crystal, system, method, remark, isotropic ³¹P hyperfine coupling constant [MHz], axial hyperfine parameter b of phosphorus-31 (with A∥ = a + 2b) [MHz]
3C-GaP, "S–vacancy defect pair (S_P–V_Ga), charge 0, spin 1, about C3v symmetry, nucleus: P with 4 Ga at 2.36 to 2.37 Å, 3.91 Å from the atom with the most spin, mean of 3 alike", r2SCAN on HSE06 geometries, the isotropic part lacks core polarization, 13.6, 6.60
zinc blende InP, "Se–vacancy defect pair (Se_P–V_In), charge -1, spin 1/2, about Cs symmetry, nucleus: P with 3 In at 2.55 Å, with the most spin", PBEsol on HSE06 geometries, the isotropic part lacks core polarization; in a test radical the isotropic part was over 25% off the all-electron value, 226, 182
4H-SiC, "Cl–P defect pair (Cl_C–P_Si), 4H polytype, charge +1, spin 1/2, on the hexagonal site of C and the hexagonal site of Si, about Cs symmetry, nucleus: P with 3 C at 1.81 Å and 3 Si at 2.47 Å, part of the defect, 4.25 Å from the atom with the most spin", r2SCAN on HSE06 geometries, "rough, as it's sensitive to the k-mesh; the isotropic part lacks core polarization", 7.27, 0.14